DFT results

SiH₃CH₃* → CH₃* + SiH₃* on Si-terminated CoSi₂(111) with 16.1 preadsorbed Si atoms/nm², 1.12 nm² cell
functional: r2SCAN+rVV10//rev-vdW-DF2
remark: the same calculation in rev-vdW-DF2 missed its lab check on clean surfaces' barriers
activation barrier from the adsorbed reactant: 1.39 eV
reverse activation barrier from the separately adsorbed products: 2.62 eV
energy of the transition state relative to the gas-phase reactant: 1.13 eV
energy of the transition state less that on the clean surface, both relative to the gas: -0.24 eV

substitutional Zr at the Si site 5.0 Å below the Ni/Si-terminated NiSi(010) surface, axes b < a < c
functional: BEEF-vdW on rescaled rev-vdW-DF2 geometries
remark: the same calculation in rev-vdW-DF2 missed its lab check on pure metals
substitution energy (Zr taken from solid Zr, Si returned to solid Si): 0.90 eV

amorphous SiO₂ with Si-CH₃ at a density of 4.1 nm⁻², one impact of a neutral 25 eV Ar atom, incident along the normal, on a line that passes 1.54 Å from O 3.2 Å below the top and 1.40 Å from O 5.8 Å below the top, slab at 0 K
functional: r2SCAN molecular dynamics
remark: the total energy wasn't well conserved; one trajectory, not a mean; a learned potential made the glass
kinetic energy of the atoms that stay (at the run's end, after 525 fs): 3.25 eV
gain in potential energy (at the run's end, after 525 fs): 3.37 eV
energy carried off by the damping that stands for the surrounding solid (at the run's end, after 525 fs): 17.34 eV

adsorbate-free Ir(111), gain peak (mostly the symmetric N-H stretch of NH2 bonded to two Ir) in the infrared difference spectrum (after less before, reacting groups only, field normal to the surface, 20 cm-1 line width) of the step N2H4 → NH2* + NH2* (N2H4 dissociates at its N-N bond), 1.0 nm² cell
functional: r2SCAN+rVV10
remark: not checked against measurements; the product may have lower forms
infrared intensity gained (per cell, as that of one line of the same height): 1.1 km/mol

clean wurtzite ZnO(101̄0), C atom (in C6H18N3Sn; bonded to 3 H and N; one of 6 alike) of the adsorbed product of the step Sn(NMe2)4 → Sn(NMe2)3* + NMe2*, coverage 0.75 per nm²
functional: HSE06 ΔSCF on r2SCAN+rVV10 geometries
remark: not checked against measurements; the product may have lower forms
core-level C 1s binding-energy shift (relative to C bonded to 3 H and N in gaseous Sn(NMe2)4): 0.41 eV

V₂N [P3̄1m, trigonal], Ca impurity, rich limits set by the pure elements or spontaneous vacancies, ignoring other compounds
functional: DFT (r2SCAN)
remark: this method missed its lab check
equilibrium activation energy of diffusion by V vacancies, from its most stable site (V-rich): 4.87 eV
equilibrium activation energy of diffusion by V vacancies, from its most stable site (N-rich): 3.22 eV

diamond cubic Si [Fd-3m], Na on Si's site
functional: DD-RSH-CAM
distance from the Na atom to its nearest neighbour, Si (charge +2): 2.75 Å
displacement of the Na atom from the lattice site (charge +2): 0.42 Å

GaN with 33.3% cation-site Lu doping in the layered-hexagonal (h-BN-type) phase, layers held planar, clamped to the wurtzite phase's (0001) plane at -2% biaxial strain, one quasi-random Ga32Lu16N48 cell
functional: DFT (r2SCAN)
remark: not checked against measurements
lattice constant a: 3.298 Å
lattice constant c: 5.542 Å

surface reaction SiH₄_ad → SiH₃_ad + H_ad on Si-terminated TaSi₂(101̄2) in the presence of 19.6 coadsorbed F per nm², 1.53 nm² cell
functional: rev-vdW-DF2
remark: this method missed its lab check on clean surfaces' barriers; the layer has a lower arrangement that the search missed; the surface itself rearranges; may include a further rebuilding of the surface; only an estimate, as no saddle converged; a reactant or product has no intact minimum; it binds differently on the clean surface
energy of the transition state less that on the clean surface, both relative to the gas: 2.99 eV

clean (010) surface of β-Ga₂O₃, O atom (in CHO2; bonded to C, and to Ga of the surface; one of 2 alike) of reacted HCOOH (split into CHO2 (on Ga) and H (on O)), coverage 0.73 per nm²
functional: r2SCAN ΔSCF on r2SCAN+rVV10 geometries
remark: its lab check passed, but had no case like this; the surface is metastable, as it has a lower form; other products may be lower
core-level O 1s binding energy (from the vacuum level of the adsorbate-free surface, calibrated to one measured line): 538.90 eV
core-level O 1s binding-energy shift (relative to the substrate's own line): 2.56 eV
initial-state part of the O 1s shift (relative to the substrate's own line): 1.51 eV
final-state (screening) part of the O 1s shift (relative to the substrate's own line): 1.05 eV

amorphous Ga-Zn oxide (Ga:Zn = 5:1), Ga atom (bonded to 5 O at 1.89 to 2.01 Å), defect-free, quenched sample 6
functional: HSE06 on r2SCAN geometries
remark: such values missed their lab check; a learned potential made the glass
quadrupole coupling C_Q of ⁷¹Ga: 13.2 MHz

AlN, Cr substituting for Al, charge 0, spin 3/2, about Cs symmetry, nucleus: Al with 4 N at 1.89 to 1.90 Å, 3.13 Å from the atom with the most spin
functional: PBEsol on HSE06 geometries
remark: the isotropic part lacks core polarization
isotropic ²⁷Al hyperfine coupling a: 4.50 MHz
axial ²⁷Al hyperfine coupling b (A∥ = a + 2b): 0.65 MHz

zinc-blende GaP [F-43m], S on P's site next to interstitial H, in its lowest form at each charge
functional: hybrid DFT (HSE06)
remark: not checked against measurements
lowest principal value of the elastic dipole (positive if it expands the crystal) (charge 0): 2.6 eV
middle principal value of the elastic dipole (positive if it expands the crystal) (charge 0): 2.6 eV
highest principal value of the elastic dipole (positive if it expands the crystal) (charge 0): 5.0 eV

initially bare Ru(10-10), after adsorbing 2.2 S per nm², reaction H2S(g) → S(surface) + H2(g), 0.92 nm² cell
functional: rev-vdW-DF2//r2SCAN+rVV10
remark: r2SCAN+rVV10 missed its lab check; r2SCAN+rVV10's magnetism here may be an artefact
mean reaction energy (from zero up to this coverage): -2.83 eV

gas-phase product complex Ta(N(CH₃)₂)Br₄·Al(N(CH₃)₂)2Br from the ligand exchange TaBr₅ + Al(N(CH₃)₂)3, singlet
functional: ωB97X-D3(BJ)
Ta-Br distance (bond that the reaction breaks): 4.60 Å
Ta-Br Mayer bond order (bond that the reaction breaks): 0.00
Al-N distance (bond that the reaction breaks): 1.95 Å
Al-N Mayer bond order (bond that the reaction breaks): 0.62
Ta-N distance (bond that the reaction forms): 2.23 Å
Ta-N Mayer bond order (bond that the reaction forms): 0.67

oxidative attack of H₂O₂ on the Si–Ge bond of the Si(GeH₃)(OH)₂–GeH₃ cluster model of SiGe in water, 2 further explicit waters, etchant at 1 mol/L, multistep oxidation
functional: ωB97M-V/SMD//B3LYP-D4
remark: this method missed its lab check
Gibbs energy of the reactant complex relative to the separated reactants (25 °C): 17.3 kJ/mol
Gibbs energy of the first transition state relative to the separated reactants (Si-O forms and 2 H transfers, 25 °C): 101.0 kJ/mol
Gibbs energy of the intermediate relative to the separated reactants (adduct, 25 °C): 71.4 kJ/mol
Gibbs energy of the second transition state relative to the separated reactants (Ge-O forms, Si-Ge breaks, O-O breaks and H transfer, 25 °C): 86.8 kJ/mol
Gibbs energy of the product complex relative to the separated reactants (25 °C): -458.8 kJ/mol